[r2SCAN] Y3RhIn5 [P-62m]: elastic constant (C11) = 132 GPa, elastic constant (C12) = 47.5 GPa, elastic constant (C13) = 52.0 GPa, elastic constant (C33) = 124 GPa, elastic constant (C44) = 60.3 GPa
[r2SCAN] orthorhombic CaSe2O5 (calcium diselenite) [#61]: elastic constant (C44) = 39.1 GPa, elastic constant (C55) = 24.2 GPa, elastic constant (C66) = 27.8 GPa
[r2SCAN+U] KWO(P2O7) [P21/c]: elastic constant (C44) = 17.0 GPa, elastic constant (C55) = 20.0 GPa, elastic constant (C66) = 37.8 GPa, elastic constant (C15) = -2.1 GPa, elastic constant (C25) = 0.6 GPa, elastic constant (C35) = -10.3 GPa
[r2SCAN] ZrTi5N4 [C2/m]: elastic constant (C11) = 416 GPa, elastic constant (C12) = 104 GPa, elastic constant (C13) = 136 GPa, elastic constant (C22) = 416 GPa, elastic constant (C23) = 122 GPa, elastic constant (C33) = 357 GPa
[r2SCAN] monoclinic ZnGaAl4 [#11]: elastic constant (C44) = 29.3 GPa, elastic constant (C55) = 27.2 GPa, elastic constant (C66) = 27.0 GPa, elastic constant (C15) = -0.4 GPa, elastic constant (C25) = -0.8 GPa, elastic constant (C35) = -1.5 GPa
[r2SCAN] CrMnPd6 [P4/mmm]: elastic constant (C11) = 209 GPa, elastic constant (C12) = 141 GPa, elastic constant (C13) = 142 GPa, elastic constant (C33) = 208 GPa, elastic constant (C44) = 87.0 GPa, elastic constant (C66) = 88.1 GPa
[r2SCAN] Hf7N8 [P-1]: elastic constant (C44) = 166 GPa, elastic constant (C55) = 180 GPa, elastic constant (C66) = 171 GPa, elastic constant (C14) = 3.7 GPa, elastic constant (C15) = 21.6 GPa, elastic constant (C16) = 13.7 GPa
[r2SCAN] Cu3CrSe4 [P-43m]: elastic constant (C11) = 66.5 GPa, elastic constant (C12) = 22.4 GPa, elastic constant (C44) = 16.3 GPa
[r2SCAN] Ba2MnIr3O12 [R-3m]: elastic constant (C11) = 206 GPa, elastic constant (C12) = 60.3 GPa, elastic constant (C13) = 69.6 GPa, elastic constant (C33) = 276 GPa, elastic constant (C44) = 70.5 GPa, elastic constant (C14) = 0.5 GPa
[r2SCAN] tetragonal BaGa3Ge [#107]: elastic constant (C11) = 81.3 GPa, elastic constant (C12) = 52.8 GPa, elastic constant (C13) = 30.4 GPa, elastic constant (C33) = 97.5 GPa, elastic constant (C44) = 45.8 GPa, elastic constant (C66) = 37.5 GPa
[r2SCAN] Cu3VTe3S [R3m]: elastic constant (C11) = 75.7 GPa, elastic constant (C12) = 25.8 GPa, elastic constant (C13) = 20.5 GPa, elastic constant (C33) = 59.7 GPa, elastic constant (C44) = 21.4 GPa, elastic constant (C14) = 0.7 GPa
[r2SCAN] monoclinic Ag3Sc(AsO4)2 [#12]: elastic constant (C46) = 13.1 GPa
[r2SCAN] La2TaIr3 [R-3m]: elastic constant (C11) = 240 GPa, elastic constant (C12) = 87.1 GPa, elastic constant (C13) = 125 GPa, elastic constant (C33) = 324 GPa, elastic constant (C44) = 41.5 GPa, elastic constant (C14) = 5.4 GPa
[r2SCAN] triclinic Pb3P4O13 [#2]: elastic constant (C24) = 12.2 GPa, elastic constant (C25) = -0.2 GPa, elastic constant (C26) = -8.2 GPa, elastic constant (C34) = -4.4 GPa, elastic constant (C35) = -1.3 GPa, elastic constant (C36) = 8.8 GPa
[r2SCAN+U] monoclinic CsMoP2O7 [#14]: elastic constant (C11) = 88.9 GPa, elastic constant (C12) = 46.1 GPa, elastic constant (C13) = 28.1 GPa, elastic constant (C22) = 107 GPa, elastic constant (C23) = 25.2 GPa, elastic constant (C33) = 153 GPa
[r2SCAN+rVV10] orthorhombic SO2 (sulfur dioxide) [#41]: elastic constant (C11) = 21.7 GPa, elastic constant (C12) = 9.2 GPa, elastic constant (C13) = 6.9 GPa, elastic constant (C22) = 22.2 GPa, elastic constant (C23) = 6.2 GPa, elastic constant (C33) = 18.3 GPa